| formula | symmetry | case | method | remark | result |
|---|---|---|---|---|---|
| Na-doped ZnSe (F-43m, 3.4×10²⁰ cm⁻³, 1.56% of Zn sites substituted) | - | periodic array of neutral dopants, at the undoped r2SCAN lattice | r2SCAN | not checked against measurements | change in the Fermi level's distance below the VBM on including SOC (rigid bands of the undoped host holding as many holes) 0.066 eV |
| aqueous oxidation of the Si-P bond of SiH2(OH)-PH2 (a cluster model of phosphorus-doped silicon) by H2O2 | - | 3 further explicit waters, etchant at 1 mol/L, multistep oxidation | ωB97M-V/SMD//B3LYP-D4 | this method missed its lab check; in ωB97M-V/SMD it lies below a neighboring minimum, so is no barrier from that side | ΔG(separated reactants → TS2) at 25 °C with 2 H transfers in TS2 77.4 kJ mol⁻¹ |
| hexagonal La2O3 | P-3m1 | Ge on La's site, net spin 1 μB at charge 0 and 0 μB at charge -1, in a metastable form at charge 0 | DD-r2SCAN | one charge is never the lowest (negative U) | configuration-coordinate difference ΔQ between the q = 0 and q = -1 equilibrium geometries 2.89 amu^½ Å; largest shift in atomic position between the relaxed 0 and -1 charge states 0.29 Å |
| GdScO₃ in its perovskite form | - | (111) film at +2% biaxial strain, space group P21/c, pseudocubic axes a ≤ b ≤ c, single domain at 0 K and fixed strain | LDA | not checked against measurements | minimum principal static relative permittivity 21.1; intermediate principal component of the diagonalized static dielectric tensor 24.2; largest principal static dielectric constant 28.0 |